Calculated properties

Within r2SCAN, CsCa2TaO5 in Immm (on the lattice of RbCa2TaO5) is found to have an average nearest-neighbor distance of 2.171 Å and a ⟨dNN⟩ (Cs site, 10-fold coordination) of 3.028 Å. CoB in Pnma (+1.6% biaxial strain in the (001) plane, other dimensions held) was studied in r2SCAN, where its average nearest-neighbor distance equals 1.965 Å, its shortest B–neighbor distance in the first coordination shell equals 1.853 Å and its longest B bond length in the first coordination shell equals 2.160 Å. Within r2SCAN, Ga₃InP₃Sb in P3m1 (on the lattice of InGa3As3Sb) is found to have an average nearest-neighbor distance of 2.493 Å and a ⟨dNN⟩ (P site, 4-fold coordination) of 2.527 Å. rosiaite-type calcium metaantimonate (-4.5% biaxial strain in the (0001) plane, other dimensions held) was studied in PBEsol, where its average nearest-neighbor distance equals 2.004 Å, its shortest Sb–neighbor distance in the first coordination shell equals 1.969 Å and its longest Sb bond length in the first coordination shell equals 1.969 Å. Hf₃S₃SeTe₂ in P31m (+3.38% shear strain between [11-20] and [0001]) was studied in r²SCAN+D3(BJ), where its average nearest-neighbor distance equals 2.628 Å, its shortest Te–neighbor distance in the first coordination shell equals 2.877 Å and its longest Te bond length in the first coordination shell equals 2.884 Å. Sr6SnPbNF in F-43m (on the lattice of Ca6SnPbNF) was studied in r2SCAN, where its average nearest-neighbor distance equals 2.625 Å and its ⟨dNN⟩ (Sr site, 2-fold coordination) equals 2.451 Å. V₃C₂N in Immm (+1.5% biaxial strain in the (001) plane, other dimensions held) was studied in r2SCAN, where its average nearest-neighbor distance equals 2.057 Å, its shortest C–neighbor distance in the first coordination shell equals 2.043 Å and its longest C bond length in the first coordination shell equals 2.092 Å. TiSiC₂ in R3m (+1% uniaxial strain along [0001], other dimensions held) was studied in r2SCAN, where its average nearest-neighbor distance equals 1.939 Å, its shortest C–neighbor distance in the first coordination shell equals 1.911 Å and its longest C bond length in the first coordination shell equals 2.101 Å. K2ThCu2S4 in C2/m (+1.5% biaxial strain in the (100) plane, other dimensions held) was studied in r2SCAN, where its average nearest-neighbor distance equals 2.599 Å, its shortest K–neighbor distance in the first coordination shell equals 3.210 Å and its longest K bond length in the first coordination shell equals 3.773 Å. MoWV₂Ta₂ in P4mm (on the lattice of Ta2V2WCr) was studied in r2SCAN, where its average nearest-neighbor distance equals 2.647 Å and its ⟨dNN⟩ (Mo site, 14-fold coordination) equals 2.859 Å. Within r2SCAN, ordered Mo₀.₅W₀.₅Si₂ in Cmmm (on the lattice of MoWGe4) is found to have an average nearest-neighbor distance of 2.665 Å and a ⟨dNN⟩ (Si site, 10-fold coordination) of 2.723 Å. Within r2SCAN, AgPd₂Mg in P4/mmm (on the lattice of MgPd2Zn) is found to have an average nearest-neighbor distance of 2.655 Å and a ⟨dNN⟩ (Ag site, 12-fold coordination) of 2.827 Å. stannite copper cadmium tin sulfide in I4̄2m (+3.6% uniaxial strain along [100], other dimensions held) was studied in r2SCAN, where its average nearest-neighbor distance equals 2.387 Å, its shortest Cd–neighbor distance in the first coordination shell equals 2.577 Å and its longest Cd bond length in the first coordination shell equals 2.577 Å. Within PBEsol, Zn₃LaGe in Cm (on the lattice of LaAu3Ge) is found to have an average nearest-neighbor distance of 2.720 Å and a ⟨dNN⟩ (Zn site, 5-fold coordination) of 2.672 Å. TlRb₂PO₄ in Imm2 (on the lattice of K2TlPO4) was studied in r2SCAN, where its average nearest-neighbor distance equals 1.938 Å and its ⟨dNN⟩ (Rb site, 7-fold coordination) equals 2.884 Å. magnesium telluride in F4̄3m (+4.5% shear strain between [001] and [110]) was studied in r2SCAN, where its average nearest-neighbor distance equals 2.786 Å, its shortest Te–neighbor distance in the first coordination shell equals 2.786 Å and its longest Te bond length in the first coordination shell equals 2.816 Å.